compound  symmetry  case  measured  theory  result
Na2O  Fm-3m  -  -  DFT-HSE06  calculated band gap 3.50 eV
cubic double perovskite WMgPb2O6  -  -  -  DFT-HSE06  smallest vertical energy difference, up to 5 eV, between the electron band and the next band near the conduction band edge in HSE06 0.00 eV
ScSiO  P4/nmm  -  -  DFT-r2SCAN  formation energy -2.20 eV per atom
ZnAu  P6_3/mmc  -  ZnAu (Pm-3m): formation enthalpy = -46.1 kJ/mol (298 K)  the RPA on formation and cohesion (on r2SCAN's orbitals)  energy of formation from the elements within the RPA -0.13 eV per atom; cohesive energy in the random-phase approximation 2.32 eV per atom
CaSiH  R-3m  -  -  DFT-r2SCAN  shear modulus 45 GPa; elastic modulus 107 GPa
Bi3TlCs4  Pmm2  -  -  DFT-r2SCAN  shear modulus 4 GPa; elastic modulus 12 GPa
(21-30)-oriented δ-SnAu surface  -  -  -  DFT-r2SCAN  γ_surf 0.68 J m⁻²
AlNi2Lu2  Immm  -  -  DFT-r2SCAN  formation energy -0.58 eV per atom
Ga3Fe2Mn4  I4/mmm  -  -  DFT-r2SCAN  average volume per atom 13.6 Å^3/atom
Ga3Mn5  Cmmm  -  -  DFT-r2SCAN  formation energy -0.18 eV per atom
Na2SnBi  P4/mmm  (100) surface  -  r2SCAN+rVV10  γ_surf 0.31 J m⁻²
Mo7Nb3  P4/mmm  -  -  DFT-r2SCAN  formation energy -0.11 eV per atom